DFT results

When hexagonal Cu6InSb in P-6m2 is calculated with DFT (LDA) (remark: doubtful: it includes the strain energy of another functional's geometry), the E_f is 0.03 eV per atom.